First-principles data

[r2SCAN+rVV10] ZnPtS2 (P-3m1): mass per unit volume = 7.00 g cm⁻³, energy relative to competing phases = 276 meV/atom, atomization energy per atom = 3.96 eV per atom, density of states at the Fermi energy = 0.06 per eV per atom
[r2SCAN+rVV10] PtSiSb2 (Pmn21): mass per unit volume = 8.54 g cm⁻³, energy relative to competing phases = 32 meV/atom, atomization energy per atom = 4.50 eV per atom, density of states at the Fermi energy = 0.14 per eV per atom
[r2SCAN] Mn4RuOsZn2C (Pmmm): mass per unit volume = 9.40 g cm⁻³, atomization energy per atom = 4.23 eV per atom, density of states at the Fermi energy = 0.642 per eV per atom
[r2SCAN] LiBC (I41md): mass per unit volume = 2.43 g cm⁻³, energy relative to competing phases = 395 meV/atom, atomization energy per atom = 5.18 eV per atom, density of states at the Fermi energy = 0.12 per eV per atom
[r2SCAN] CaSn2P2 (P-3m1): mass per unit volume = 4.28 g cm⁻³, atomization energy per atom = 3.65 eV per atom, density of states at the Fermi energy = 0.028 per eV per atom
[r2SCAN] Fe3Pt8Al (C2/m): mass per unit volume = 16.82 g cm⁻³, atomization energy per atom = 5.68 eV per atom, density of states at the Fermi energy = 0.526 per eV per atom
[r2SCAN] BeCN2 (Cmc21): mass per unit volume = 3.05 g cm⁻³, atomization energy per atom = 5.66 eV per atom
[r2SCAN] Mo5B3 (I4/mcm): mass per unit volume = 9.05 g cm⁻³, energy relative to competing phases = 24 meV/atom, atomization energy per atom = 6.21 eV per atom, density of states at the Fermi energy = 0.48 per eV per atom
[r2SCAN+rVV10] BaAgCuGeSe4 (I-4): mass per unit volume = 5.75 g cm⁻³, atomization energy per atom = 3.87 eV per atom
[r2SCAN] Fe2Ni2Ir (C2/m): mass per unit volume = 11.61 g cm⁻³, energy relative to competing phases = 76 meV/atom, atomization energy per atom = 5.23 eV per atom, density of states at the Fermi energy = 0.56 per eV per atom
[r2SCAN] Mn3Pd (R-3m): mass per unit volume = 7.68 g cm⁻³, energy relative to competing phases = 18 meV/atom, atomization energy per atom = 3.70 eV per atom, density of states at the Fermi energy = 0.49 per eV per atom
[r2SCAN+rVV10] SbNS2F6 (C2/m): mass per unit volume = 3.26 g cm⁻³, energy relative to competing phases = 73 meV/atom, atomization energy per atom = 3.53 eV per atom